Calculated properties

Calculations on KRbLi₂Te₂ (P4mm) with r2SCAN+D4 yield a volume of 31.1 Å³/atom.
With HISS, we obtain for Ti₅TaAl₂C₄ (P3̄m1) a volume of 12.5 Å³/atom.